Q: What does r2SCAN give for the V_Ga-H complex near the interface of SiO$_2$ on polar GaN faces (SiO$_2$/GaN interface 1, gallium-polar (0001) orientation of the GaN, 3.3 Å into the GaN) (remark: one site in one model; the defect moves or rebonds away from this site; not checked against measurements)?
A: The binding energy of H referenced to interstitial H (4.8 Å into GaN), Fermi energy at the VBM of GaN, positive = bound is 1.81 eV.